DFT results

Within r2SCAN+rVV10, Br on Te's site in Mg3CdTe4 (P-43m) (an ordered alloy) (remark: this charge state isn't settled) is found to have a distance from the Br atom to its nearest neighbour, Mg (charge 0) of 2.69 Å and a displacement of the Br atom from the lattice site (charge 0) of 0.69 Å.